Simulation summary

the L10 TiAl(101) / 7.2 O atoms per nm² / L10 TiAl(101) junction (listed from the bottom up, close-packed rows parallel, the two leads aligned) was studied in LDA + Landauer transport (remark: the same calculation in r2SCAN missed its lab check on sharp joins of pure metals; an idealized interface; its magnetic state is unsure), where its specific resistance of the spin-up channel equals 3.92 fΩ m² and its spin-down resistance-area product equals 3.92 fΩ m².
Co substituting for Al at the Σ9 (221)[1-10] symmetric tilt grain boundary in CsCl-type RuAl (3.75 solute atoms per nm²) was studied in PBEsol + Landauer transport (remark: the same calculation in r2SCAN missed its lab check on pure metals' clean boundaries; what a magnetic solute adds depends strongly on the functional; may not be converged), where its specific resistance of the spin-up channel equals 2.24 fΩ m² and its spin-down resistance-area product equals 2.44 fΩ m².
the fcc Rh(111) / melt-quenched Ti2ON (≈ 10 Å) / fcc Rh(111) trilayer (the lowest in energy of 3 small samples, listed from the bottom up, close-packed rows parallel, the two leads aligned) was studied in PBEsol + Landauer transport (remark: the same calculation in r2SCAN missed its lab check on sharp joins of pure metals; a learned potential made the glass; its magnetic state is unsure), where its specific resistance of the spin-up channel equals 9.54 fΩ m² and its spin-down resistance-area product equals 9.54 fΩ m².
the C40 VSi2(0001) homojunction at an interfacial O coverage of 7 atoms nm⁻² (listed from the bottom up, close-packed rows parallel) was studied in r2SCAN + Landauer transport (remark: this method missed its lab check on sharp joins of pure metals; an idealized interface; its magnetic state is unsure; a lower structure may exist), where its specific resistance of the spin-up channel equals 7.56 fΩ m² and its spin-down resistance-area product equals 6.77 fΩ m².
manganese replacing nickel at a Σ9 (221)/[1-10] symmetrical tilt grain boundary in NiAl with the CsCl structure (4.06 solute atoms per nm²) was studied in r2SCAN + Landauer transport (remark: this method missed its lab check on pure metals' clean boundaries; a lower structure may exist; the functionals differ widely on the added resistance; what a magnetic solute adds depends strongly on the functional; may not be converged), where its specific resistance of the spin-up channel equals 2.03 fΩ m² and its spin-down resistance-area product equals 3.02 fΩ m².
Mn substituting for Si at the (111) twin boundary in MnP-type NiSi (0.88 solute atoms per nm²) was studied in PBEsol + Landauer transport (remark: the same calculation in r2SCAN missed its lab check on pure metals' clean boundaries; the solute hardly binds there; the solute's site lies off the boundary plane; what a magnetic solute adds depends strongly on the functional; may not be converged), where its specific resistance of the spin-up channel equals 3.04 fΩ m² and its spin-down resistance-area product equals 3.04 fΩ m².
Within LDA + Landauer transport, the (10-15)[1-210] STGB in hcp Ti (remark: the same calculation in r2SCAN missed its lab check; its magnetic state is unsure) is found to have a specific resistance of the spin-up channel of 3.72 fΩ m² and a spin-down resistance-area product of 3.72 fΩ m².